Computed values

formula & system & functional & remark & distance from Sr to N (the nearest N among the neighbors of Sr and of its starting site) [Å] & stretching force constant between Sr and N (the nearest N among the neighbors of Sr and of its starting site) [eV/Å²] & distance from Sr to N (the 2nd to 3rd nearest N among the neighbors of Sr and of its starting site) [Å] & stretching force constant between Sr and N (the 2nd to 3rd nearest N among the neighbors of Sr and of its starting site) [eV/Å²] & distance from Sr to N (the 4th nearest N among the neighbors of Sr and of its starting site) [Å] & stretching force constant between Sr and N (the 4th nearest N among the neighbors of Sr and of its starting site) [eV/Å²] \\
\hline
β-Si3N4 & strontium atom occupying a silicon lattice site, net charge -2, off-centre Sr in the optimised geometry, akin to an interstitial with an adjacent vacancy & DFT-HSE06 & its small supercell probably lowers the symmetry & 2.33 & 6.3 & 2.46 & 3.0 & 2.50 & 2.9 \\